First-principles data

silicon (001) (clean, 2x1 reconstruction), band of the symmetric Ge-Si stretch of SiH2 bonded to two Ge (one mode per cell) at the reacting site after the step SiH2(g) → SiH2* (at neighbouring atoms of two dimers in one row (bare Ge and bare Ge)), in-plane cell area of 2.4 nm² by DFT (PBEsol) (remark: the product may have lower forms; less sure, as it couples to atoms that were held) => ω_harm 306 cm⁻¹
low-cristobalite SiO2(101) (NH2 coverage: 4.9 nm⁻²), gain peak (mostly the symmetric N-H stretch of NH2 bonded to Hf and Si) in the infrared difference spectrum (after less before, reacting groups only, field normal to the surface, 20 cm-1 line width) of the step N-H* + HfCl4 → N-HfCl3* + HCl, in-plane cell area of 1.6 nm² by r²SCAN+rVV10 (remark: such values missed their lab check in r2SCAN+rVV10; one of several forms of this termination; the product may have lower forms) => ω_harm 3372 cm⁻¹